Computed values

When atomic H adsorbed on Al/Ni-terminated NiAl(110) precovered with 8.5 CH3 per nm² (lateral cell area: 0.94 nm²) is calculated with RPBE//rev-vdW-DF2 (remark: the same calculation in rev-vdW-DF2 missed its lab check on clean surfaces), the formation energy w.r.t. H2 gas is -0.05 eV and the ΔE_ads relative to the clean surface (positive = weaker adsorption) is 0.13 eV.
When Ni(cyclo[CCHCHCHCH])Cp adsorbed on Si-terminated NiSi2(111) is calculated with rev-vdW-DF2 (remark: this method missed its lab check), the formation energy E_f with respect to solid nickel and gaseous CH4 and H2 is 10.98 eV.
When CH2C(CH)N on Mo(111) is calculated with rev-vdW-DF2 (remark: this method missed its lab check), the formation energy relative to CH4(g), NH3(g) and H2(g) is 1.86 eV.
We ran HSE06 (relaxed in HSE06) on chlorine interstitial (Cl_i) in amorphous In-Zn oxide with In:Zn = 1:1 (for E_F at the CB minimum and ½Cl2 as the reservoir, at the position where Cl settles at charge -1 as chloride, with bond distances of 2.56 Å to Zn and of 2.62 and 2.80 Å to In) (remark: a learned potential made the glass; not checked against measurements; one site in one model; includes a lasting rearrangement of the glass) and found that its defect formation energy, q = -1 is -0.20 eV.
We ran HISS on one N atom replacing one O atom in amorphous In-Ga-Zn oxide (In:Ga:Zn atomic ratio 3:1:1) (relative to half a molecule each of N2 and O2, electron chemical potential at the CBM, O site originally bonded to In at 2.09, 2.12 and 2.15 Å) (remark: a learned potential made the glass; not checked against measurements, and a related check on crystals missed; one site in one model) and found that its defect formation energy, q = +1 is 5.95 eV and its defect formation energy, q = -1 is 4.46 eV.
We ran optB88-vdW//rev-vdW-DF2 on B2 adsorbed on Al-terminated Al3Ti(110) (remark: the same calculation in rev-vdW-DF2 missed its lab check) and found that its formation energy referenced to gas-phase BH3 and H2 is -1.23 eV.
When amorphous indium gallium zinc oxide (In:Ga:Zn = 1:3:2 in atomic ratio) with interstitial chlorine (for E_F at the CB minimum and ½Cl2 as the reservoir, at the position where Cl settles at charge -1 as chloride, with bond distances of 2.35 Å to Zn and of 2.54 and 2.67 Å to In) is calculated with HSE06 (remark: a learned potential made the glass; not checked against measurements; one site in one model), the defect formation energy, q = -1 is -0.50 eV.
We ran r2SCAN+rVV10//rev-vdW-DF2 on CH3N adsorbed on Si-terminated NbSi2(10-12) (remark: the same calculation in rev-vdW-DF2 missed its lab check) and found that its formation energy relative to CH4(g), NH3(g) and H2(g) is -0.06 eV.